DFT results

* triclinic In6PAsSb4 (space group P1, no. 1), substitutional Te impurity at the Sb site (site 3 of 4), substitution level 1/8: r²SCAN lattice parameter a 4.572 angstrom, unit-cell parameter b 7.369 angstrom, cell length c 11.88 angstrom, average distance from the dopant site to its 4 nearest neighbors 2.963 angstrom, volume change per atom 1.083 %